DFT results

1. zinc-blende InP (F-43m), Rh on In's site, in its lowest form at each charge: DD-r2SCAN relaxation volume for q = -1, EF at the VBM -13.9 Å³, trace of the relaxation volume tensor for q = -1, EF at the CBM -27.9 Å³, formation energy shift per percent of tensile biaxial (001) strain, q = -1, at EF = EV 56 meV/%, first derivative of the defect formation energy with respect to tensile strain, [110] uniaxial stress, q = -1, Fermi level pinned at the top of the valence band 28 meV/%
2. HfZrO4 (Pc), Sr on Hf's site next to Ta on Hf's site, an ordered alloy, in its lowest form at each charge: DD-r2SCAN (remark: not checked against measurements) relaxation volume for q = -1, EF at the VBM 10.6 Å³, trace of the relaxation volume tensor for q = -1, EF at the CBM 8.4 Å³, formation energy shift per percent of tensile biaxial (001) strain, q = -1, at EF = EV -193 meV/%, first derivative of the defect formation energy with respect to tensile strain, [100] uniaxial stress, q = -1, Fermi level pinned at the top of the valence band -35 meV/%
3. tantalum disilicide (P6222, No. 180), P diffusing interstitially, on the way P takes a site of Si and pushes that atom out, at the highest saddle for diffusion along [001], P next to 4 Si and 5 Ta, host Si displaced off the lattice sites: r2SCAN (remark: rough, from a coarse k-mesh) relaxation volume ΔV_rel 15.7 Å³
4. gallium mononitride, pair made of Ca incorporated on the Ga sublattice and Fe incorporated on the Ga sublattice, in its lowest form at each charge: HSE06 (remark: not checked against measurements) relaxation volume for q = +1, EF at the VBM 11.4 Å³, trace of the relaxation volume tensor for q = +1, EF at the CBM 17.5 Å³, formation energy shift per percent of tensile biaxial (001) strain, q = +1, at EF = EV -297 meV/%, dE_f/dε for uniaxial stress ∥ [100] (ε > 0 in tension, q = +1, EF = E_VBM, min. over orientations) -108 meV/%, max. dE_f/dε over orientations (uniaxial stress ∥ [100], tensile ε > 0, q = +1, EF = E_VBM) -97 meV/%
5. cubic calcium difluoride, pair made of Na incorporated on the Ca sublattice and Na incorporated on the Ca sublattice, in its lowest form at each charge: HSE06 (remark: the spin is unsure; not checked against measurements) relaxation volume for q = +1, EF at the VBM 8.6 Å³, trace of the relaxation volume tensor for q = +1, EF at the CBM 20.8 Å³
6. m-zirconium(IV) oxide, pair made of Nb incorporated on the Zr sublattice and an interstitial H atom, in its lowest form at each charge: r2SCAN (remark: not checked against measurements) defect relaxation volume for q = 0 -2.7 Å³, dE_f/dε for biaxial strain in the (001) plane, tension positive, q = 0 -9 meV/%, formation energy change per unit tensile strain under [100] uniaxial stress, defect charge 0 7 meV/%
7. elemental silicon, pair made of Au on a lattice site and C on a lattice site, in its lowest form at each charge: DD-r2SCAN defect relaxation volume for q = 0 -21.8 Å³, lowest (most negative or least positive) strain derivative of the formation energy among defect orientations, (001) biaxial tension, q = 0 142 meV/%, maximum dE_f/dε over defect orientations for biaxial tensile strain in the (001) plane, charge state 0 228 meV/%, lowest slope of formation energy vs. tensile strain among defect orientations, uniaxial stress along [110], charge 0 21 meV/%, highest slope of formation energy vs. tensile strain among defect orientations, uniaxial stress along [110], charge 0 188 meV/%
8. RhSi (Pnma), Br trapped at a vacancy of Si, Br next to 6 Rh and 4 Si: r2SCAN (remark: rough, from a coarse k-mesh) relaxation volume ΔV_rel 8.6 Å³
9. CoSi2 (Fm-3m), O trapped at a vacancy of Si, O next to 1 Si and 2 Co: r2SCAN (remark: rough, from a coarse k-mesh) relaxation volume ΔV_rel 2.8 Å³
10. bixbyite yttrium sesquioxide, interstitial Cl atom, in the lowest form on its migration path: HSE06 (remark: a rival form or path lies close; not checked against measurements) relaxation volume for q = +1, EF at the VBM 19.6 Å³, trace of the relaxation volume tensor for q = +1, EF at the CBM 24.2 Å³
11. platinum monosilicide (Pnma, No. 62), O at a vacancy of Pt near Pt on Si's site: PBEsol (remark: the crystal distorts easily, so it may depend on the cell; may depend on the cell's size) point-defect relaxation volume from a 192-site supercell calculation -0.6 Å³, distance from the point-defect atom to the closest silicon atom 1.73 angstrom, Bader net charge of the oxygen atom forming the defect -1.72 e
12. 4H-carborundum, pair made of Be incorporated on the Si sublattice and Ti incorporated on the Si sublattice, in its lowest form at each charge: r2SCAN (remark: not checked against measurements) relaxation volume for q = -1, EF at the VBM 4.6 Å³, trace of the relaxation volume tensor for q = -1, EF at the CBM 4.2 Å³, formation energy shift per percent of tensile biaxial (001) strain, q = -1, at EF = EV -132 meV/%, dE_f/dε for uniaxial stress ∥ [100] (ε > 0 in tension, q = -1, EF = E_VBM, min. over orientations) -68 meV/%, max. dE_f/dε over orientations (uniaxial stress ∥ [100], tensile ε > 0, q = -1, EF = E_VBM) -39 meV/%